hydroxylated (-111) surface of monoclinic HfO<sub>2</sub> with 2.3 terminal and 2.3 bridging OH groups per nm², surface Hf atom (bonded to 7 O, and to N of the adsorbate; 1.9 Å below the adsorbate-free surface's top heavy atom) beside reacted W(NtBu)2(NMe2)2 (turned into C12H31N4OW (with OH from the slab, on Hf and O)), at a coverage of 0.57/nm²
functional: PBEsol ΔSCF on r2SCAN+rVV10 geometries
remark: its lab check passed, but had no case like this; its calibration, in a metal, may not carry over; other products may be lower; less sure for a transition metal in a compound
E<sub>B</sub>(Hf 4f7/2) (adsorbate-free surface E<sub>vac</sub> = 0, calibrated to one experimental line): 21.09 eV